Calculated properties

| Crystal | Space group | Theory | Result |
|---|---|---|---|
| YIrGa₆ | P4/mmm | r²SCAN | interband part of Im ε(ω) at a photon energy of 0.5 eV 77; interband part of Im ε(ω) at a photon energy of 0.75 eV 51; interband part of Im ε(ω) at a photon energy of 1 eV 34; interband part of Im ε(ω) at a photon energy of 1.25 eV 23; interband part of Im ε(ω) at a photon energy of 1.5 eV 22; interband part of Im ε(ω) at a photon energy of 2 eV 24 |
| Pd₂AuAl₂ | Cmc2₁ | r²SCAN | interband part of Im ε(ω) at a photon energy of 0.5 eV 69; interband part of Im ε(ω) at a photon energy of 0.75 eV 53; interband part of Im ε(ω) at a photon energy of 1 eV 36; interband part of Im ε(ω) at a photon energy of 1.25 eV 18; interband part of Im ε(ω) at a photon energy of 1.5 eV 14; interband part of Im ε(ω) at a photon energy of 2 eV 10 |
| LaCuAlGe2 | I-4m2 | r²SCAN | interband part of Im ε(ω) at a photon energy of 3 eV 16; interband part of Im ε(ω) at a photon energy of 5 eV 9.4 |
| PtAu₃In₂ | C2/m | r²SCAN | interband part of Im ε(ω) at a photon energy of 3 eV 7.6; interband part of Im ε(ω) at a photon energy of 5 eV 5.6 |